HISS predicts that a near-interface V_C at the polar faces of 4H-SiC under nitrided SiO$_2$ (3.2 Å into the 4H-SiC from interface 2, the C face, (000-1), of 4H-SiC against nitrided SiO2, at a site bonded to 4 Si, Fermi level at the VBM of 4H-SiC, against graphite) (remark: one site in one model; not converged with the cell's size; not checked against measurements) has a formation energy of the +2 charge state of 0.79 eV.
optB88-vdW//rev-vdW-DF2 gives ZrHI3 adsorbed on Al-terminated D023-ZrAl3(110) (remark: the same calculation in rev-vdW-DF2 missed its lab check) a formation energy referenced to solid Zr and gas-phase HI and H$_2$ of -6.71 eV.
r2SCAN+rVV10//rev-vdW-DF2 predicts that the RuF2 adsorbate on the Al/Ru-terminated RuAl(110) facet (remark: the same calculation in rev-vdW-DF2 missed its lab check; the slab's lower magnetic state isn't used) has a formation energy referenced to solid Ru and gas-phase HF and H$_2$ of -0.47 eV.
RPBE//rev-vdW-DF2 gives Cu(CF3C(O)CC(CF3)O)(cod) adsorbed on Al/Cu-terminated θ-CuAl2(101) (cod: 1,5-cyclooctadiene) (remark: the same calculation in rev-vdW-DF2 missed its lab check; some starts fell apart, so it may be short-lived) an E$_{form}$ (ref. Cu(s), CH$_4$(g), H$_2$O(g), HF(g), H$_2$(g)) of 21.57 eV.
r2SCAN+rVV10//rev-vdW-DF2 predicts that TaI adsorbed on Al-terminated Al3Ta(110) precovered with 17.2 Al per nm² (1.4 nm² cell) (remark: the same calculation in rev-vdW-DF2 missed its lab check on clean surfaces; the surface itself rearranges; an adsorbed state may be short-lived) has a formation energy referenced to solid Ta and gas-phase HI and H$_2$ of -0.08 eV and a weakening of adsorption relative to the clean surface (positive if weaker) of 0.12 eV.
rev-vdW-DF2 gives SiH$_3$SiH$_2$ on Si-terminated CoSi$_2$(111) with 0.7 iPr-DAD nm⁻² preadsorbed (1.49 nm² cell, iPr-dad: 1,4-diisopropyl-1,4-diazabutadiene) (remark: this method missed its lab check on clean surfaces) an E$_{form}$ using SiH$_4$ gas and H$_2$ gas as references of -1.08 eV.
DFT-HSE06 gives interstitial Cl in amorphous In-Ga-Zn oxide (In:Ga:Zn = 4:1:1) (at a site where it rests at charge -1 as a chloride ion, with Cl bonded to In at 2.60 Å, In at 2.77 Å, In at 2.85 Å, In at 2.87 Å, Fermi level at the conduction band minimum, against ½Cl2) (remark: a learned potential made the glass; not checked against measurements; one site in one model) an energy required to form the defect in charge state -1 of -0.22 eV.
HISS gives N on O's site near the interface of SiO2 on Si(001) (0.3 Å into the Si from interface 2, at a site bonded to 2 Si, Fermi level at the VBM of Si, against N2 molecules and O2 molecules) (remark: one site in one model; not checked against measurements) a formation energy of the 0 charge state of 4.54 eV and a formation energy of the -1 charge state of 5.00 eV.
r2SCAN+rVV10//rev-vdW-DF2 gives Pt(CH3)Cp adsorbed on Pt(111) (remark: the same calculation in rev-vdW-DF2 missed its lab check; an adsorbate's ring lies on the surface, and has nearly left its metal) a formation energy referenced to solid Pt and gas-phase CH$_4$ and H$_2$ of 5.54 eV.
optB88-vdW//rev-vdW-DF2 gives Al(N(CH3)2)(hfac) adsorbed on Al/Cu-terminated η2-CuAl(001) (axes b < c < a) (hfac: hexafluoroacetylacetonate) (remark: the same calculation in rev-vdW-DF2 missed its lab check) an energy of formation with respect to Al(s), CH$_4$(g), NH$_3$(g), H$_2$O(g), HF(g) and H$_2$(g) of 5.78 eV.
optB88-vdW//rev-vdW-DF2 gives SiHCH$_3$* on NiSi(010) (Ni/Si termination, cell with b < a < c) (remark: the same calculation in rev-vdW-DF2 missed its lab check; some starts fell apart, so it may be short-lived) an E$_f$ [CH$_4$(g)/SiH$_4$(g)/H$_2$(g) reference] of -0.92 eV.
DFT-r2SCAN gives As on Al's site near the interface of Al2O3 on cation-terminated In0.5Ga0.5As(001) (2.1 Å into the amorphous Al2O3 from interface 1, the upper cation-terminated (001) face of In0.5Ga0.5As against Al2O3, at a site bonded to 6 O, Fermi level at the VBM of In0.5Ga0.5As, against grey As and fcc Al) (remark: one site in one model; includes a wider rearrangement of the stack; not converged with the cell's size; not checked against measurements) a formation energy of the 0 charge state of 5.79 eV.
DFT-r2SCAN predicts that C on Hf's site near the interface of monoclinic HfO2(001) on amorphous SiO2 (0.4 Å into the monoclinic HfO2 from interface 2, at a site bonded to 7 O, Fermi level at the VBM of monoclinic HfO2, against graphite and hcp Hf) (remark: one site in one model; not checked against measurements) has a formation energy of the -1 charge state of 12.72 eV.
RPBE//rev-vdW-DF2 gives Ni(NO)/Ni$_2$Al$_3$(10$\bar{1}$1) (Al-terminated) (remark: the same calculation in rev-vdW-DF2 missed its lab check; a ligand is bound by another atom than usual; some starts fell apart, so it may be short-lived) a formation energy w.r.t. Ni(s) + NH$_3$(g) + H$_2$O(g) + H$_2$(g) of 1.59 eV.
optB88-vdW//rev-vdW-DF2 gives the SiH$_2$F adsorbate on the Si termination of HfSi(210) (axis convention b < c < a) (remark: the same calculation in rev-vdW-DF2 missed its lab check) an E$_f$ [HF(g)/SiH$_4$(g)/H$_2$(g) reference] of -2.06 eV.
DFT-r2SCAN predicts that a missing Si atom close to the Si$_2$N$_2$O/Si(001) heterointerface (2.3 Å into the Si from interface 1, at a site bonded to 4 Si, Fermi level at the VBM of Si, against Si) (remark: one site in one model; a nearby site is lower; a lower state of another sort isn't counted; includes a wider rearrangement of the stack; not checked against measurements) has a formation energy of the +1 charge state of 2.61 eV.